Simulation summary

[rev-vdW-DF2] FeGe2F6 (space group No. 2): V/N = 15.8 Å^3/atom